{"formula": "CdI2-type HfTe2", "case": "tin dopant on a hafnium site, 1/9 substitution", "xc": "PET-OMat-S (machine-learned potential)", "remark": "doubtful: it includes the strain energy of another functional's geometry", "substitution energy E_sub [eV]": 2.36}
{"formula": "Hf2SrBa2O7", "sg": "I4/mmm", "case": "calcium dopant on a barium site, 1/4 substitution", "xc": "PBEsol", "substitution energy E_sub [eV]": 0.53}
{"formula": "In3Ga2AlN6", "sg": "R3", "case": "Si substituting for Ga (site 1 of 2), 1 in 4", "xc": "r2SCAN", "substitution energy E_sub [eV]": -0.01}
{"formula": "SnW2TaS8", "case": "selenium dopant on a sulfur site (next to 3 W) in a sheet, 1/32 substitution", "xc": "r2SCAN+SOC", "remark": "doubtful: it includes the strain energy of another functional's geometry", "substitution energy E_sub [eV]": 0.42}
{"formula": "orthorhombic GaLaO3", "sg": "Pnma", "case": "germanium dopant on an oxygen site (site 1 of 2), 1/24 substitution", "xc": "HSE06", "substitution energy E_sub [eV]": 9.01}
{"formula": "ZnTi2N MAX phase", "case": "tantalum dopant on a titanium site, 1/16 substitution", "xc": "SevenNet-l3i5 (machine-learned potential)", "substitution energy E_sub [eV]": 0.98}
{"formula": "ordered TaTi3Si2.5Ge1.5", "sg": "Pm", "case": "molybdenum dopant on a tantalum site (next to 3 Ge, 5 Si, 2 Ta and 2 Ti), 1/4 substitution", "xc": "r2SCAN", "substitution energy E_sub [eV]": 0.42}
{"formula": "Mo2CaO4", "sg": "Imma", "case": "vanadium dopant on a molybdenum site, 1/8 substitution", "xc": "r2SCAN+rVV10", "substitution energy E_sub [eV]": -2.05}
{"formula": "Ga2Se2Te", "sg": "I41md", "case": "S substituting for Se, 1 in 12", "xc": "PBEsol", "substitution energy E_sub [eV]": -0.24}
{"formula": "Sc2Hf3N4", "sg": "P-3m1", "case": "W substituting for Hf (3-fold site), 1 in 12", "xc": "PET-MAD-S 1.6 (machine-learned potential)", "substitution energy E_sub [eV]": 1.72}
{"formula": "Al3In3PAs5", "sg": "Pm", "case": "sulfur dopant on an arsenic site (site 3 of 5), 1/10 substitution", "xc": "PBEsol", "substitution energy E_sub [eV]": -0.12}
{"formula": "MgCaLi2Cl6", "sg": "R3", "case": "copper dopant on a calcium site, 1/4 substitution", "xc": "r2SCAN+rVV10", "remark": "doubtful: the run may have ended in a false, metastable or unconverged electronic or spin state", "substitution energy E_sub [eV]": 6.75}
{"formula": "ordered Sn0.4Si0.1Ge0.5", "sg": "Cm", "case": "indium dopant on a tin site (site 2 of 4), 1/12 substitution", "xc": "HSE06", "substitution energy E_sub [eV]": 0.29}
{"formula": "T′-CuLa2O4", "case": "niobium dopant on a lanthanum site, 1/10 substitution", "xc": "r2SCAN", "substitution energy E_sub [eV]": 0.65}
{"formula": "Pd7MgAs2Te2", "sg": "I4/mmm", "case": "silicon dopant on an arsenic site, 1/4 substitution", "xc": "r2SCAN", "substitution energy E_sub [eV]": 0.10}
{"formula": "hexagonal GaS", "case": "boron dopant on a gallium site, 1/16 substitution", "xc": "LDA", "remark": "doubtful: it includes the strain energy of another functional's geometry", "substitution energy E_sub [eV]": 1.41}
{"formula": "zinc-blende BP", "sg": "F-43m", "case": "Cr substituting for B, 1 in 27", "xc": "PET-OMat-S (machine-learned potential)", "substitution energy E_sub [eV]": 3.46}
{"formula": "Sc4BBi2", "sg": "I4/mmm", "case": "tin dopant on a bismuth site, 1/10 substitution", "xc": "r2SCAN", "substitution energy E_sub [eV]": -0.08}
{"formula": "Mg3N2", "sg": "Ia-3", "case": "W substituting for Mg, 1 in 24", "xc": "HSE06", "substitution energy E_sub [eV]": 4.53}
{"formula": "AgGa6Sn", "sg": "P4/mmm", "case": "Au substituting for Ag, 1 in 4", "xc": "HSE06", "remark": "doubtful: it includes the strain energy of another functional's geometry", "substitution energy E_sub [eV]": -0.29}
{"formula": "GaBa5Si2", "sg": "Fmmm", "case": "potassium dopant on a barium site (13-fold site), 1/20 substitution", "xc": "PET-OMAD-S (machine-learned potential)", "substitution energy E_sub [eV]": 0.86}
{"formula": "SnZnCu4", "sg": "F-43m", "case": "gallium dopant on a tin site, 1/4 substitution", "xc": "r2SCAN+rVV10", "remark": "doubtful", "substitution energy E_sub [eV]": 0.24}
{"formula": "AlGa3In2As6", "sg": "Pmm2", "case": "tin dopant on an arsenic site (site 4 of 4), 1/12 substitution", "xc": "LDA", "remark": "doubtful: it includes the strain energy of another functional's geometry", "substitution energy E_sub [eV]": 1.22}
{"formula": "ordered AlP0.5Sb0.5", "sg": "I-42d", "case": "germanium dopant on an antimony site, 1/10 substitution", "xc": "r2SCAN", "substitution energy E_sub [eV]": 1.35}
{"formula": "Ag3Pt2La", "sg": "P6/mmm", "case": "strontium dopant on a lanthanum site, 1/6 substitution", "xc": "HSE06", "substitution energy E_sub [eV]": 0.91}
{"formula": "PtZr2HfTe8", "sg": "P3m1", "case": "selenium dopant on a tellurium site (site 3 of 8), 1/32 substitution", "xc": "r2SCAN+D3(BJ)+SOC", "remark": "doubtful: it includes the strain energy of another functional's geometry", "substitution energy E_sub [eV]": -0.71}
{"formula": "Al3CuPt4Sr2", "sg": "P-4m2", "case": "lithium dopant on a copper site, 1/4 substitution", "xc": "r2SCAN+rVV10", "remark": "doubtful: it includes the strain energy of another functional's geometry", "substitution energy E_sub [eV]": -0.57}
{"formula": "Pd2Ta", "sg": "Immm", "case": "nickel dopant on a palladium site, 1/18 substitution", "xc": "r2SCAN", "substitution energy E_sub [eV]": 0.52}
{"formula": "Ti2AgCu3", "sg": "P3m1", "case": "Pd substituting for Ag, 1 in 9", "xc": "optPBE-vdW", "remark": "doubtful: it includes the strain energy of another functional's geometry", "substitution energy E_sub [eV]": -0.82}
{"formula": "ordered In0.5Ga0.5As0.75Sb0.25", "sg": "Fmm2", "case": "tin dopant on an antimony site, 1/4 substitution", "xc": "SOGGA", "substitution energy E_sub [eV]": 0.78}
{"formula": "AuPt5Mg6", "sg": "P2/m", "case": "tin dopant on a magnesium site (next to 2 Au, 4 Mg and 6 Pt), 1/12 substitution", "xc": "HSE06", "substitution energy E_sub [eV]": 0.97}
{"formula": "CuCaSb", "sg": "P6_3/mmc", "case": "bismuth dopant on a calcium site, 1/8 substitution", "xc": "HSE06", "substitution energy E_sub [eV]": 3.60}